Calculated properties

According to GGA-PBEsol, sulfur-site selenium (next to 3 Re) in Re3SnS4Te4 [#160] (substituted fraction x = 1/16) has a density of electronic states g(E) within roughly 0.4 eV on either side of the Fermi level of 0.407 states/eV per atom. According to HSE, aluminum-site silicon (site 3 of 3) in Sc6InAl5 [#12] (substituted fraction x = 1/10) has a density of electronic states g(E) within roughly 0.4 eV on either side of the Fermi level of 0.433 states/eV per atom. At the GGA-PBEsol level, Mg substituting for In (site 2 of 4) in In4GaAlSb6 [Pmm2] (1 in 8) (remark: doubtful) shows a density of electronic states g(E) within roughly 0.4 eV on either side of the Fermi level of 0.412 states/eV per atom. According to MVS, Mo substituting for Ta in TaVN [P3m1] (1 in 9) has a density of electronic states g(E) within roughly 0.4 eV on either side of the Fermi level of 0.542 states/eV per atom. At the HSE level, a neutral missing palladium atom in 1T-PdSe2 [#164] (periodic cell with 27 atoms) shows a density of electronic states g(E) within roughly 0.4 eV on either side of the Fermi level of 0.338 states/eV per atom. According to r²SCAN, La4ZnCdAs8 [#121] has a density of electronic states g(E) within roughly 0.4 eV on either side of the Fermi level of 0.225 states/eV per atom. At the MS-B86bl level, LaIrZn [#189] shows a density of electronic states g(E) within roughly 0.4 eV on either side of the Fermi level of 0.490 states/eV per atom. At the r²SCAN level, platinum-site rhenium in L12 PtNi3 (substituted fraction x = 1/8) shows a density of electronic states g(E) within roughly 0.4 eV on either side of the Fermi level of 1.183 states/eV per atom, a spin polarization around the Fermi energy of -53.79 % and a highest spin moment of any atom of 0.857 Bohr magnetons. At the DFT-LDA level, copper-site cobalt in Pd2CuIn [#123] (substituted fraction x = 1/8) (remark: doubtful) shows a density of electronic states g(E) within roughly 0.4 eV on either side of the Fermi level of 0.378 states/eV per atom and a spin polarization around the Fermi energy of -34.09 %. According to r²SCAN+rVV10, a neutral Co vacancy in YbCoIn5 [P4/mmm] (28-atom cell) (remark: doubtful: the average over energy may be far from the value at the Fermi level itself, and can even change the other way) has a density of electronic states g(E) within roughly 0.4 eV on either side of the Fermi level of 1.395 states/eV per atom. At the BEEF-vdW level, platinum-site gallium (next to 2 Mo, 6 Ni and 4 Pt) in MoPt6Ni5 [#65] (substituted fraction x = 1/18) shows a density of electronic states g(E) within roughly 0.4 eV on either side of the Fermi level of 1.150 states/eV per atom, a spin polarization around the Fermi energy of -18.99 % and a highest spin moment of any atom of 0.459 Bohr magnetons. According to r²SCAN+rVV10, a neutral missing strontium atom in SrY3Zn4 [#123] (periodic cell with 32 atoms) has a density of electronic states g(E) within roughly 0.4 eV on either side of the Fermi level of 0.714 states/eV per atom.